Simulation summary

crystal; space group; system; theory; remark; mean density of states in a window of roughly ±0.4 eV centred on EF [states/eV per atom]
orthorhombic Ba4BiTeO; Cmcm; V_Ba^{0} (13-fold site), supercell size: 28 atoms; PBEsol; doubtful: it relaxed to a cell whose proportions differ from the given one's by over 8%; 0.458